CoIr5Si3 (space group I-4m2) by rev-vdW-DF2 => density of electronic states g(E) within roughly 0.2 eV on either side of the Fermi level 0.974 states/eV per atom
SiGeC₂ (space group P3m1), at a pressure of 8 GPa by HSE06 hybrid DFT (remark: doubtful: the result may have an error that comes from the set-up or the analysis) => electron effective mass m* 0.41 m0
MoZn (space group I4/mmm), (100) in-plane biaxial strain of -2% by DFT (PBEsol) => mean atomic volume 14.2 Å^3/atom
SiHF₃ (space group P6₃), at a pressure of 8 GPa by r²SCAN+rVV10 (remark: doubtful) => hole eff. mass (directional harmonic avg.) 5.316 m0
MgCd₂Hg₂S₅ (space group R3m) by mBJ => calculated min. direct gap 1.602 eV
Hf2TaPtS8 (space group P3m1) by HSE06 hybrid DFT => calculated band gap 0.00 eV
FeRh₄In₅ (space group P4/mmm) by DFT (PBEsol) (remark: doubtful) => magnetic moment per atom 0.21 μB per atom
CsRb3Na2Li2Te4 (space group Fmm2) by HSE06 hybrid DFT => ρ 3.676 g/cc, average nearest-neighbour interatomic distance 3.270 Å, a-axis lattice constant 10.25 Å, lattice parameter b 10.27 Å, cell parameter along the c axis 16.48 Å, average distance from the Cs site to its 9 nearest neighbors 3.836 Å